First-principles data

r²SCAN predicts that an O atom (bonded to 4 In; 3.43 Å from the defect) at interstitial H (charge -1; as a hydroxyl; nearest metals In at 2.7 Å, In at 2.7 Å, In at 2.8 Å, In at 3.0 Å and In at 3.1 Å) in amorphous In2O3 (remark: such values missed their lab check; a learned potential made the glass; it may ionize in a larger cell; metals trap two of the electrons, and in HSE06 such forms are almost never as stable as charge +1) has a ¹⁷O quadrupolar coupling constant C_Q of 1.67 MHz and a quadrupolar asymmetry parameter ηQ of 0.28.
HISS predicts that V_O in a-In-Zn-O (In:Zn = 1:2) (sample of 26 electron-trapping sites, Fermi energy at the conduction band edge) (remark: a learned potential made the glass; not checked against measurements) has a fraction of sites with stable charge state 0 of 58 % and a fraction of sites with stable charge state +2 of 42 %.
PBEsol on r2SCAN+rVV10 geometries gives (Sc_Al, O_N) defect pair at the 180° domain wall parallel to (10-10) in hexagonal wurtzite AlN (inversion domain boundary of zigzag IDB* type, charge state +1, defect occupying (0.333, 0.667, 0) and (-0.333, 0.333, 0) in paraelectric-cell coordinates, wall area per defect 185 Å², wall advancing as a flat plane) (remark: not checked against measurements; the path didn't fully converge; uncorrected for its images' field, which can attract the wall) a highest overall energy barrier for domain-wall motion past the defect in the easier direction of 5.820 eV and an overall barrier to wall passage through the defect, higher-barrier direction of 5.828 eV.
RPBE//rev-vdW-DF2 predicts that Cl atom adsorbed on the W(110) surface (remark: the same calculation in rev-vdW-DF2 missed its lab check on binding energies) has a ΔG of adsorption at 200 °C and a pressure of 10 Pa, harmonic adsorbate model of -2.66 eV, a ΔG of adsorption at 300 °C and a pressure of 10 Pa, harmonic adsorbate model of -2.45 eV and a ΔG of adsorption at 400 °C and a pressure of 10 Pa, harmonic adsorbate model of -2.24 eV.
detailed balance with unit sticking on r2SCAN+rVV10//rev-vdW-DF2 gives CH3CHO on Ru(0001) (remark: the same calculation in rev-vdW-DF2 missed its lab check on binding energies) a log10 of the thermal desorption rate constant k_des in s⁻¹ at 200 °C of 3.1, a log10 of the thermal desorption rate constant k_des in s⁻¹ at 300 °C of 5.6 and a log10 of the thermal desorption rate constant k_des in s⁻¹ at 400 °C of 7.4.
PBE0-D3(BJ)//ωB97X-D3(BJ) predicts that the gas-phase dissociative ionization e⁻ + SiHClI2 → SiHClI⁺ + I + 2 e⁻ (remark: not checked against measurements) has a thermodynamic energy threshold E_thr at 0 K of 10.67 eV.
r²SCAN predicts that Ti diffusing interstitially in zinc-blende AsGa [F-43m] (path: the lowest for long-range travel, charge +1) (remark: this method missed its lab check) has a migration barrier at a hydrostatic volumetric strain of -1.5% of 1.614 eV, a migration barrier at a hydrostatic volumetric strain of +1.5% of 1.454 eV, a lowest migration barrier over all orientations under -2% biaxial strain in the (001) plane of 1.635 eV, a lowest migration barrier over all orientations under +2% biaxial strain in the (001) plane of 1.380 eV, a minimum hopping barrier among orientations at ε = -1% under uniaxial stress σ ∥ [110] of 1.533 eV and a minimum hopping barrier among orientations at ε = +1% under uniaxial stress σ ∥ [110] of 1.480 eV.
PBE0-D3(BJ)/SMD//B3LYP-D4 gives the breaking of the Si–O bond by aqueous HF plus H3O⁺ in a Si(NHSiH3)2(OH)-OSiH3 cluster representing silicon oxynitride (3 additional explicit water molecules, 1 M preassociated etchant, associative pathway) (remark: this method missed its lab check) a ΔG‡ at 25 °C (maximum rise in G from the reactants or any prior minimum) of 41.9 kJ/mol and a log10 of the reaction rate per bond in 1/s from the Eyring equation at 25 °C with the preassociated etchant complex at 1 M of 5.5.
transition-state theory on r2SCAN+rVV10 predicts that the reaction La-O + H2O → La-OH + H-O of one molecule with one La-O bond in La2Si2O7 in the amorphous state (for cleavage of one typical La–O bond of length 2.64 Å, La center bound to 8 O, departing O bound to 1 Si and 3 La, angles at O of 94°, 98° and 113° to the bond) (remark: not checked against measurements; a learned potential made the glass; other bonds change too; the attacked bond doesn't fully break; a higher saddle may lie on the way; no tunnelling or back reaction) has a log10 of the attempt frequency in s⁻¹ at 25 °C, including the zero-point energy factor of 13.2, a log10 of the attempt frequency in s⁻¹ at 400 °C, including the zero-point energy factor of 13.2 and a log10 of the attempt frequency in s⁻¹ at 900 °C, including the zero-point energy factor of 13.3.
RPBE//r2SCAN+rVV10 predicts that the etch step HF(g) → F (on 1 W) + H (on 1 O) (HF splitting its H-F bond, starting over W and O) on bare m-WO3(001) surface (simulation cell with a 1.08 nm² cross-section parallel to the surface) (remark: not checked against measurements) has an E_ads before reaction (negative = bound) of -0.12 eV and a ΔE_rxn (separated reactants → product) of 0.33 eV.
harmonic transition-state theory on optB88-vdW//rev-vdW-DF2 gives the reaction Co(NO)* → Co* + NO* on Co(0001) (remark: the same calculation in rev-vdW-DF2 missed its lab check on barriers; a ligand is bound by another atom than usual) a log10 of the rate constant of the forward reaction in s⁻¹ at 200 °C of 10.8, a log10 of the rate constant of the forward reaction in s⁻¹ at 300 °C of 11.2 and a log10 of the rate constant of the forward reaction in s⁻¹ at 400 °C of 11.4.
ωB97M-V//ωB97X-D3(BJ) gives the gas-phase dissociative ionization e⁻ + Zr(allyl)Cl3 → Zr(allyl)Cl2⁺ + Cl + 2 e⁻ (remark: not checked against measurements) a thermodynamic energy threshold E_thr at 0 K of 11.31 eV.
ωB97M-V/C-PCM//B3LYP-D4 with no outer waters and a literature proton hydration energy predicts that the loss of H⁺ from the neutral complex [Zr(C2H3O2)(OH)3(H2O)2] to give [Zr(C2H3O2)(OH)4(H2O)]⁻ in water (ligand, in any protonation state: acetate) (remark: the same calculation in ωB97M-V/SMD missed its lab check) has an acid dissociation constant (pKa) at 25 °C of 5.7.
HSE06 + Boltzmann transport with a constant mean free path predicts that B33 HfNi [Cmcm] (r2SCAN-relaxed structure, a < c < b) (remark: the same calculation in r2SCAN missed its lab check; a component's sign depends on the scattering that is assumed) has an ordinary low-field Hall coefficient RH for B ∥ a at 295 K (negative for electrons) of -0.460 ×10⁻¹⁰ m³/C, an ordinary low-field Hall coefficient RH for B ∥ b at 295 K (negative for electrons) of 0.609 ×10⁻¹⁰ m³/C, a low-field ordinary Hall coeff. (295 K, B ∥ c, n-type negative) of -1.56 ×10⁻¹⁰ m³/C and a low-field ordinary Hall constant at 295 K, averaged over field directions (positive if hole-like) of -0.470 ×10⁻¹⁰ m³/C.
r²SCAN predicts that Lu-substituted GaN in the layered hexagonal phase, kept flat, with Lu at 8.33% cation-site occupancy (εxx = εyy = -2% referred to the wurtzite phase's (0001) plane, one SQS realization, Ga44Lu4N48) (remark: not checked against measurements) has an energy referenced to the wurtzite film of 590.7 meV per formula unit.
ωB97M-V//r2SCAN+rVV10 predicts that (dimethylamino)trimethylsilane adsorbed on Si(100)(2×1) saturated with one NH2/H pair per dimer (all NH2 on one side of the row) (cell footprint 1.18 nm²) (remark: not checked against measurements) has an E_ads of the molecule (negative = bound) of -0.62 eV.
r2SCAN-D4//ωB97X-D3(BJ) gives the gas-phase ion-pair dissociation e⁻ + SiFCl2I → SiCl2I⁺ + F⁻ + e⁻ (remark: not checked against measurements) a thermodynamic energy threshold E_thr at 0 K of 10.70 eV.
r²SCAN predicts that the Hf_Si–F_O center in α-quartz O2Si (defect charge of +1) has a Q_O (Bader, single atom at r = 3.7 Å from the defect centre) of -1.60 e, a 3-atom average of the O net atomic charge (Bader) at 3.8 Å from the defect center of -1.61 e, a 2-atom average of the O net atomic charge (Bader) at 4.2 Å from the defect center of -1.61 e, a Q_Si (Bader, single atom at r = 4.5 Å from the defect centre) of 3.21 e, a Q_Si (Bader, single atom at r = 4.6 Å from the defect centre) of 3.22 e and a Q_Si (Bader, single atom at r = 4.7 Å from the defect centre) of 3.23 e.
B2GP-PLYP-D3(BJ)//ωB97X-D3(BJ) gives the polar dissociation of an isolated NiCl2(AsH3) molecule to NiCl2⁻ and AsH3⁺ by electron impact (remark: not checked against measurements) a thermodynamic energy threshold E_thr at 0 K of 6.92 eV.
HSE06+rVV10 on r2SCAN+rVV10 geometries gives a single Na atom on unsupported monolayer hexagonal BN with a six-atom ring hole passivated by 6 H, one per rim atom (adsorption configuration, supercell of 72 atoms excluding the adatom) a HOMO energy referenced to vacuum at the atom-bearing face of -3.23 eV and an energy of the lowest unoccupied state referenced to the atom-side vacuum level of -1.98 eV.
r²SCAN gives an O atom (bonded to 2 In and 1 Zn at 1.89 to 2.11 Å) in amorphous InGaZnO4 with a low mass density of 4.75 g cm⁻³ (non-defective cell, melt-quench realization 5) (remark: such values missed their lab check; a learned potential made the glass) a ¹⁷O quadrupolar coupling constant C_Q of 5.34 MHz and a quadrupolar asymmetry parameter ηQ of 0.41.
ωB97X-D3(BJ) gives gaseous ZrF3(NMe2)⁺ (doublet, cation of: (dimethylamido)trifluorozirconium) a Zr–F distance (center to ligand) of 1.871 Å, a distance between Zr and N of 2.221 Å, a minimum F-Zr-F angle of 113 °, a ∠(F–Zr–F)_max of 115 °, a F-Zr-N bond angle (min.) of 103 ° and a largest ∠F–Zr–N of 104 °.
rev-vdW-DF2 predicts that Mo(NH)Br2 adsorbed on Mo/N-terminated β-Mo2N(001) (remark: this method missed its lab check; some starts fell apart, so it may be short-lived) has a ΔEf [Mo(s), HBr(g), NH3(g), H2(g) reference] of -3.49 eV.
r2SCAN+rVV10 gives wurtzite-type GaN with beryllium substituted on 8.33% and tin on 8.33% of the cation sites (cell and ions relaxed to zero stress, single Ga40Be4Sn4N48 SQS cell) (remark: not checked against measurements) an a lattice parameter of 3.177 Å and a unit-cell dimension along the c axis of 5.167 Å.